First-principles data

CsRb2SiF7 (P4/mbm) by HSE06 => calculated electronic band gap 7.80 eV